Calculated properties

Crystal; Space group; Case; Functional; Remark; Result
alpha-Al2O3; R-3c; Mg on Al's site next to Zn on Al's site, charge -1, spin 1/2, about C1 symmetry, nucleus: Al with 6 O at 1.86 to 1.97 Å, 1.86 Å from the atom with the most spin; DD-PBE0 on HSE06 geometries; "HSE06, which gave the structure, may spread the hole too far; the isotropic part lacks core polarization"; "isotropic ²⁷Al hyperfine coupling a -16.9 MHz; axial ²⁷Al hyperfine coupling b (A∥ = a + 2b) 0.93 MHz"
tungsten carbide (WC); #187; Be_C; DFT-r2SCAN; not checked against measurements; solution energy (against bulk Be and diamond) 3.86 eV